Simulation summary

When BH2 adsorbed on the Rh(211) surface is calculated with RPBE//rev-vdW-DF2 (remark: the same calculation in rev-vdW-DF2 missed its lab check), the formation energy (reference species: BH3(g), H2(g)) is -2.07 eV. When F on O's site in amorphous In-Zn oxide (In:Zn = 5:1) (at an O site originally bonded to In at 2.08 Å, In at 2.17 Å, In at 2.28 Å, In at 2.29 Å, Fermi level at the conduction band minimum, against ½F2 and ½O2) is calculated with HSE (remark: a learned potential made the glass; not checked against measurements; one site in one model; in a larger cell the conduction band may take its electrons), the energy required to form the defect in charge state -1 is -0.12 eV. When O vacancy in the vicinity of the a-InGaZnO4/a-SiO2 interface (model no. 2) (0.5 Å into the amorphous SiO2 from interface 2, at a site bonded to 1 Si + 2 Zn, Fermi level at the VBM of amorphous InGaZnO4, against O2 molecules) is calculated with r²SCAN (remark: one site in one model; not checked against measurements), the formation energy of the +1 charge state is 3.63 eV. When AlClI3 on the Al/Rh-terminated (110) surface of RhAl is calculated with rev-vdW-DF2 (remark: this method missed its lab check; some starts fell apart, so it may be short-lived), the E_f (vs. Al(s), HCl(g), HI(g), H2(g)) is -6.65 eV. We ran RPBE//rev-vdW-DF2 on SiC on the Al/Co-terminated (110) surface of CoAl (remark: the same calculation in rev-vdW-DF2 missed its lab check) and found that its E_form (ref. CH4(g), SiH4(g), H2(g)) is 2.07 eV. When interstitial H in amorphous In-Ga-Zn-O with an In:Ga:Zn atomic ratio of 2:3:1 (mean over 3 sites with 2 Ga around the hydroxyl's O, Fermi level at the conduction band minimum, against ½H2) is calculated with HSE (remark: a learned potential made the glass; not checked against measurements), the energy required to form the defect in charge state +1 is -0.52 eV. When CH3N(CH2)CH3 adsorbed on the Ru(0001) surface is calculated with RPBE//rev-vdW-DF2 (remark: the same calculation in rev-vdW-DF2 missed its lab check), the E_form (ref. CH4(g), NH3(g), H2(g)) is 3.41 eV. When Al(CH3)2Cl2 on the Al/Ni-terminated (110) surface of NiAl is calculated with r2SCAN+rVV10//rev-vdW-DF2 (remark: the same calculation in rev-vdW-DF2 missed its lab check), the E_f (vs. Al(s), CH4(g), HCl(g), H2(g)) is -2.03 eV. We ran rev-vdW-DF2 on CHOH adsorbed on Ru/Si-terminated CsCl-type RuSi(110) (remark: this method missed its lab check) and found that its E_form (ref. CH4(g), H2O(g), H2(g)) is 1.64 eV. We ran r²SCAN on substitutional Cl on the O site in amorphous Ga-Zn-O (Ga:Zn = 2:1) (at an O site originally bonded to Ga at 1.84 Å, Ga at 1.86 Å, Ga at 1.87 Å, Fermi level at the conduction band minimum, against ½Cl2 and ½O2) (remark: a learned potential made the glass; not checked against measurements; one site in one model; the ion has left its site, so it's more like an interstitial near a neutral vacancy) and found that its energy required to form the defect in charge state -1 is 2.64 eV. When SiC(ads) on NiSi2(111) with Si termination is calculated with r2SCAN+rVV10//rev-vdW-DF2 (remark: the same calculation in rev-vdW-DF2 missed its lab check), the E_form (ref. CH4(g), SiH4(g), H2(g)) is 3.17 eV. We ran optB88-vdW//rev-vdW-DF2 on CH2C(CH2)OH adsorbed on the Ni(111) surface (remark: the same calculation in rev-vdW-DF2 missed its lab check) and found that its E_form (ref. CH4(g), H2O(g), H2(g)) is 2.67 eV. We ran r2SCAN+rVV10//rev-vdW-DF2 on CH adsorbed on Al/Sc-terminated Al3Sc(111) precovered with 13.8 N per nm² (1.16 nm² cell) (remark: the same calculation in rev-vdW-DF2 missed its lab check on clean surfaces; the surface itself rearranges; the layer rearranges into a higher form than its reference, and a lower one may exist; an adsorbed state may be short-lived; the layer has a lower arrangement that the search missed; the layer is metastable) and found that its formation energy (reference species: CH4(g), H2(g)) is 1.01 eV and its weakening of adsorption relative to the clean surface (positive if weaker) is -0.31 eV. We ran r2SCAN+rVV10//rev-vdW-DF2 on O adatom on Si-terminated NbSi2(10-12) (remark: the same calculation in rev-vdW-DF2 missed its lab check; the surface itself rearranges) and found that its formation energy (reference species: H2O(g), H2(g)) is -1.47 eV. When interstitial O in amorphous In-Ga-Zn-O with an In:Ga:Zn atomic ratio of 1:1:4 (at a site where it rests at charge 0 as a peroxide ion, with O bonded to Zn at 1.94 Å, Zn at 2.02 Å, Zn at 2.26 Å, and O bonded to In at 2.11 Å, In at 2.19 Å, Fermi level at the conduction band minimum, against ½O2) is calculated with HSE06 (relaxed in HSE06) (remark: a learned potential made the glass; not checked against measurements, and a related check on crystals missed; one site in one model), the energy required to form the defect in charge state 0 is 0.67 eV, the energy required to form the defect in charge state -1 is 0.52 eV and the energy required to form the defect in charge state -2 is -0.97 eV. When O_i in low-density a-InGaZnO4 (ρ = 5.53 g/cm³) (at a site where it rests at charge 0 as a peroxide ion, with O bonded to In at 2.29 Å, In at 2.29 Å, and O bonded to In at 2.12 Å, In at 2.22 Å, In at 2.31 Å, Fermi level at the conduction band minimum, against ½O2) is calculated with r²SCAN (remark: a learned potential made the glass; not checked against measurements, and a related check on crystals missed; a single hole may be bound too weakly; one site in one model), the energy required to form the defect in charge state -1 is 0.09 eV. When a-Ga2O3 with interstitial F (at a site where it rests at charge -1 as a fluoride ion, with F bonded to Ga at 1.92 Å, Ga at 1.92 Å, Fermi level at the conduction band minimum, against ½F2) is calculated with DD-PBE0 (remark: a learned potential made the glass; not checked against measurements; one site in one model), the energy required to form the defect in charge state -1 is -4.24 eV. We ran HSE on a Si vacancy near the interface of HfO2 on Si(001) (8.5 Å into the Si from interface 1, the upper (001) face of Si against HfO2, at a site bonded to 4 Si, Fermi level at the VBM of Si, against Si) (remark: one site in one model; not checked against measurements) and found that its formation energy of the +2 charge state is 4.16 eV, its formation energy of the +1 charge state is 3.95 eV, its formation energy of the 0 charge state is 4.21 eV and its formation energy of the -2 charge state is 5.86 eV. When Pt(CH3)2 adsorbed on Pt(111) is calculated with RPBE//rev-vdW-DF2 (remark: the same calculation in rev-vdW-DF2 missed its lab check), the reaction energy of formation from solid platinum, gaseous CH4 and gaseous H2 is 1.83 eV. When substitutional N at the O site in a-InGaZnO with In:Ga:Zn = 2:1:1 (mean over 3 sites with 2 In + 2 Zn around the defect's anion, Fermi level at the conduction band minimum, against ½N2 and ½O2) is calculated with HSE (remark: a learned potential made the glass; not checked against measurements, and a related check on crystals missed; a single hole may be bound too weakly), the energy required to form the defect in charge state 0 is 4.84 eV. We ran HSE on interstitial O in amorphous In-Ga-Zn oxide (In:Ga:Zn = 3:2:1) (at a site where it rests at charge 0 as a peroxide ion, with O bonded to In at 2.13 Å, and O bonded to In at 2.26 Å, In at 2.36 Å, In at 2.37 Å, Fermi level at the conduction band minimum, against ½O2) (remark: a learned potential made the glass; not checked against measurements, and a related check on crystals missed; a single hole may be bound too weakly; one site in one model) and found that its energy required to form the defect in charge state -1 is 0.74 eV. We ran r2SCAN+rVV10//rev-vdW-DF2 on Co(cyclo-CCHCHCHCH)(CO)2 adsorbed on the Co(0001) surface (remark: the same calculation in rev-vdW-DF2 missed its lab check; its magnetic state may differ from rev-vdW-DF2's; some starts fell apart, so it may be short-lived) and found that its E_f (vs. Co(s), CH4(g), H2O(g), H2(g)) is 9.15 eV. We ran optB88-vdW//rev-vdW-DF2 on Mo(CO) on Si-terminated tetragonal MoSi2(112) (remark: the same calculation in rev-vdW-DF2 missed its lab check) and found that its E_f (vs. Mo(s), CH4(g), H2O(g), H2(g)) is 1.40 eV. We ran DD-PBE0 on self-trapped holes (a peroxide at charge +2) in amorphous In-Ga-Zn oxide (In:Ga:Zn = 1:1:2) (on atoms within a few Å of an O site at the top of the valence band, originally bonded to Ga at 1.82 Å, Zn at 1.90 Å, Zn at 2.03 Å, Zn at 2.22 Å, Fermi level at the conduction band minimum, against the perfect film) (remark: a learned potential made the glass; not checked against measurements, and a related check on crystals missed; a single hole may be bound too weakly; one site in one model; includes a lasting rearrangement of the glass) and found that its energy required to form the defect in charge state +1 is 2.31 eV.